Simulation summary

Within GGA-PBE, a (100)-oriented surface of BaMg2Pb2 (P4/nmm, No. 129) (4.9 Å film) (remark: doubtful: it includes the strain energy of another functional's geometry) is found to have a surface energy of 0.51 J/m2. Within LDA, a (0001)-oriented surface of beta-Ge3N4 (P6_3/m, No. 176) (7.7 Å film) (remark: doubtful: it includes the strain energy of another functional's geometry) is found to have a surface energy of 2.40 J/m2. Within GGA-PBE, a (110)-oriented surface of BaSrF2Cl2 (Imma, No. 74) (6.5 Å film) is found to have a surface energy of 0.40 J/m2. Within GGA-PBE, the (110) surface of LiAg2Cd (Fm-3m) (7.0 Å film) is found to have a surface energy of 0.69 J/m2. A (001)-oriented surface of baddeleyite-type TiO2 (7.5 Å film) was studied in MACE-MPA-0+D3(BJ) (machine-learned potential) (remark: doubtful: the cells may differ in a second way, such as a distortion that only some of them made, so their differences needn't come from the stated change), where its surface energy equals 0.94 J/m2. When TiO2 (rutile, P42/mnm) is measured, the mean surface energy is 2.2 J/m² (anhydrous surface). Within PET-OMat-S (machine-learned potential), a (110)-oriented surface of cubic GaAs (14.1 Å film) is found to have a surface energy of 0.55 J/m2. When it is measured, the surface energy is 0.86 J/m² (zinc-blende, (110) face). Within r²SCAN, a (010)-oriented surface of ordered Hf0.5Ti0.5S2 (Cmmm, No. 65) (16.8 Å film) is found to have a surface energy of 0.27 J/m2. A (010)-oriented surface of Na2ZnHfO4 (C2/m, No. 12) (7.8 Å film) was studied in LDA (remark: doubtful: it includes the strain energy of another functional's geometry), where its surface energy equals 1.76 J/m2. A (11-20)-oriented surface of Ge3C (P-6m2, No. 187) (5.5 Å film) was studied in r²SCAN (remark: doubtful: it includes the strain energy of another functional's geometry), where its surface energy equals 0.36 J/m2. A (100)-oriented surface of HfZr2Ti3N6 (C2/m, No. 12) (4.7 Å film) was studied in SevenNet-0 (machine-learned potential), where its surface energy equals 2.28 J/m2. The (001) surface of Ti3CN2 (Immm) (9.0 Å film) was studied in GGA-PBEsol, where its surface energy equals 2.99 J/m2. Within BLYP, a (001)-oriented surface of B1 ZrN (6.8 Å film) (remark: doubtful: it includes the strain energy of another functional's geometry) is found to have a surface energy of 1.03 J/m2. The (001) surface of YNbO4 (P2/c) (10.5 Å film) was studied in GGA-PBE, where its surface energy equals 0.83 J/m2. The (11-20) surface of Cs2PdC2 (P-3m1) (11.5 Å film) was studied in PET-MAD-S 1.6 (machine-learned potential), where its surface energy equals 0.26 J/m2. Within MS2, the (111) surface of Li2O (Fm-3m) (5.3 Å film) (remark: doubtful: it includes the strain energy of another functional's geometry) is found to have a surface energy of 0.60 J/m2. Within BLYP, a (110)-oriented surface of orthorhombic tridymite (SiO2) (C222_1, No. 20) (4.4 Å film) (remark: doubtful: it includes the strain energy of another functional's geometry) is found to have a surface energy of 0.64 J/m2. When SiO2 (amorphous) is measured, the mean surface energy is 0.26 J/m² (siloxane (Si-O-Si) surface). Within GGA-PBEsol, a (10-10)-oriented surface of Zr2NbN3 (P-3m1, No. 164) (8.3 Å film) is found to have a surface energy of 2.74 J/m2. A (100)-oriented surface of ordered Mg0.25Zn0.75S (Pmn2_1, No. 31) (7.7 Å film) was studied in GGA-PBEsol, where its surface energy equals 0.48 J/m2. Within MACE-MPA-0 (machine-learned potential), a (010)-oriented surface of MnNiP (Pnma, No. 62) (3.4 Å film) is found to have a surface energy of 1.65 J/m2. The (001) surface of α-MoSi2 (I4/mmm) (15.7 Å film) was studied in LDA (VWN) (remark: doubtful: it includes the strain energy of another functional's geometry), where its surface energy equals 2.63 J/m2. A (001)-oriented surface of AuCuIn (Cmcm, No. 63) (11.3 Å film) was studied in SevenNet-l3i5 (machine-learned potential), where its surface energy equals 0.74 J/m2. A (11-20)-oriented surface of Sr2N (R-3m, No. 166) (9.6 Å film) was studied in GGA-PBE, where its surface energy equals 0.57 J/m2. Within MACE-MPA-0 (machine-learned potential), a (110)-oriented surface of MnNiAlSi (F-43m, No. 216) (4.0 Å film) is found to have a surface energy of 1.19 J/m2. A (110)-oriented surface of CsCl-type CaCd (13.3 Å film) was studied in RPBE (remark: doubtful: it includes the strain energy of another functional's geometry), where its surface energy equals 0.68 J/m2. Within PET-MAD-S 1.6 (machine-learned potential), a (010)-oriented surface of Cs2KRbS6 (Cm, No. 8) (15.3 Å film) is found to have a surface energy of 0.26 J/m2. Within LDA, a (11-20)-oriented surface of BaAu2 (P6/mmm, No. 191) (12.0 Å film) (remark: doubtful: it includes the strain energy of another functional's geometry) is found to have a surface energy of 0.84 J/m2. A (11-20)-oriented surface of Na3Cl2Br (P-6m2, No. 187) (8.0 Å film) was studied in LAK (remark: doubtful: it includes the strain energy of another functional's geometry), where its surface energy equals 0.31 J/m2. Within PET-OMat-S (machine-learned potential), a (110)-oriented surface of Fe2CoNiB2 (Fmm2, No. 42) (3.6 Å film) is found to have a surface energy of 2.41 J/m2. Within r²SCAN, a (001)-oriented surface of Ta2NbSi6 (C222, No. 21) (6.6 Å film) (remark: doubtful: it includes the strain energy of another functional's geometry) is found to have a surface energy of 2.51 J/m2. The (11-20) surface of wurtzite AlN (P63mc) (6.3 Å film) was studied in AM05, where its surface energy equals 2.50 J/m2. Within WC, the (0001) surface of corundum-type In2O3 (R-3c) (7.3 Å film) (remark: doubtful: it includes the strain energy of another functional's geometry) is found to have a surface energy of 1.11 J/m2. A (100)-oriented surface of ThCr2Si2-type CeNi2As2 (4.0 Å film) was studied in GGA-PBEsol, where its surface energy equals 1.27 J/m2.